DFT results

Within r2SCAN+rVV10, a surface O atom (bonded to H and 2 Al; donating an H bond to O; 2.5 Å below the adsorbate-free surface's top heavy atom) beside intact adsorbed SiH2I2 on amorphous Al2O3 with 7.2 OH per nm² (coverage 0.90 per nm²) (remark: one small patch, and a learned potential made the glass; the surface is metastable, as it has a lower form; partly dissociated, with a bond stretched by over 18%; a bond of the surface opens) is found to have a bond length d(O-H) of 1.01 angstrom, a bond length d(O-Al) of 1.80 angstrom and a hydrogen-bond distance from the donated H to the O acceptor of 1.61 angstrom. An O atom (bonded to H and C, and to Si of the surface) of intact adsorbed MeOH on dried a-SiO2 with strained, exposed Si atoms and 1.4 free OH groups per nm² (coverage 0.69 per nm²) was studied in r2SCAN+rVV10 (remark: one small patch, and a learned potential made the glass; the surface is metastable, as it has a lower form), where its bond length d(O-H) equals 0.97 angstrom, its bond length d(O-C) equals 1.46 angstrom, its d(O–Si_surf) equals 1.84 angstrom and its height h above the top non-H atom of the adsorbate-free slab equals 0.1 angstrom. Within r2SCAN+rVV10, a surface O atom (bonded to H and Ga, and to Si of the adsorbate; 0.5 Å below the adsorbate-free surface's top heavy atom) beside intact adsorbed SiCl4 on a-InGaZnO4 functionalized with OH at 6.9 groups/nm² (coverage 0.86 per nm²) (remark: one small patch, and a learned potential made the glass; the surface is metastable, as it has a lower form; at best metastable, as a reacted form is lower) is found to have a bond length d(O-H) of 0.97 angstrom, a bond length d(O-Ga) of 1.92 angstrom and a r(O_surf–Si_ads) of 1.83 angstrom. A surface O atom (bonded to H and 3 La; 0.2 Å below the adsorbate-free surface's top heavy atom) beside the adsorbed product of the step O-H* + MoO2Cl2 → O-MoO2Cl* + HCl on hydroxylated h-La2O3(0001) with 10.0 OH nm⁻² (coverage 0.83 per nm²) was studied in r2SCAN+rVV10 (remark: one of several forms of this termination; the surface is metastable, as it has a lower form; the product may have lower forms), where its bond length d(O-H) equals 0.96 angstrom, its distance from O to its nearest bonded La neighbour equals 2.44 angstrom and its largest bonded O–La distance equals 3.09 angstrom. An O atom (bonded to H and C; donating an H bond to O) of intact adsorbed acetic acid on Mo(110) surface with a 1/2 ML (2×1) oxygen overlayer in threefold sites (coverage 0.89 per nm²) was studied in r2SCAN+rVV10, where its bond length d(O-H) equals 1.04 angstrom, its bond length d(O-C) equals 1.29 angstrom, its hydrogen-bond distance from the donated H to the O acceptor equals 1.51 angstrom and its height h above the top non-H atom of the adsorbate-free slab equals 2.3 angstrom. An O atom (in C6H18HfN3O3; bonded to H and O; donating an H bond to O) of the adsorbed product of the step O-Hf(NMe2)3* + O3 → O-Hf(NMe2)2(NMeCH2-OOOH)* (earlier: Hf(NMe2)4 binds at O-H and loses NMe2 as HNMe2) on hydroxylated m-HfO2(-111) slab with 2.3 singly coordinated and 2.3 bridge-bonded OH groups per nm² of surface (coverage 0.76 per nm²) was studied in r2SCAN+rVV10 (remark: the product may have lower forms), where its bond length d(O-H) equals 0.99 angstrom, its internuclear distance of the oxygen-oxygen bond equals 1.40 angstrom, its hydrogen-bond distance from the donated H to the O acceptor equals 1.73 angstrom and its height h above the top non-H atom of the adsorbate-free slab equals 1.4 angstrom. Within r2SCAN+rVV10, a surface O atom (bonded to H and 5 Mg; donating 2 H bonds to O; 0.2 Å above the adsorbate-free surface's top heavy atom) beside reacted acetylacetone (enol) (split into C5H7O2 (on Mg) and H (on O)) on bare MgO(100) (coverage 0.71 per nm²) (remark: other products may be lower) is found to have a bond length d(O-H) of 0.98 angstrom, a distance from O to its nearest bonded Mg neighbour of 2.14 angstrom, a largest bonded O–Mg distance of 2.33 angstrom and a H-to-acceptor separation in the shortest hydrogen bond donated to oxygen of 2.04 angstrom.